DFT results

When a copper–nitrogen defect pair (Cuᵢ–N_O) in α-quartz silicon(IV) oxide (charge +2, spin 1, about C1 symmetry, nucleus: O with 2 Si at 1.66 to 1.67 Å and 1 Cu at 2.21 Å, 3.33 Å from the atom with the most spin) is calculated with DD-PBE0 on HSE06 geometries, the a_iso(¹⁷O) is -14.3 MHz, the oxygen-17 anisotropic hyperfine constant b, defined by A∥ = a + 2b is -3.78 MHz, the nuclear quadrupole coupling constant of ¹⁷O is 4.70 MHz and the Voronoi spin population of the atom is 0.035 electrons.
We ran r²SCAN on HSE06 geometries on ruthenium substituting for hafnium (Ru_Hf) in baddeleyite-type hafnium(IV) oxide (charge -3, spin 1/2, about C1 symmetry, nucleus: O with 3 Hf at 2.05 to 2.15 Å, 3.11 Å from the atom with the most spin) (remark: this charge is never the stable one; in a test radical the isotropic part was over 25% off the all-electron value) and found that its a_iso(¹⁷O) is -11.4 MHz and its oxygen-17 anisotropic hyperfine constant b, defined by A∥ = a + 2b is -3.12 MHz.
When fluorine substituting for oxygen (F_O) in theta-aluminum(III) oxide (C2/m, #12) (charge 0, spin 1/2, on the O site with 3 Al at a mean 1.79 Å, about Cs symmetry, nucleus: O with 3 Al at 1.76 to 1.87 Å, 3.05 Å from the atom with the most spin) is calculated with r²SCAN on HSE06 geometries (remark: this charge is never the stable one; in a test radical the isotropic part was over 25% off the all-electron value), the a_iso(¹⁷O) is -32.3 MHz and the oxygen-17 anisotropic hyperfine constant b, defined by A∥ = a + 2b is -3.84 MHz.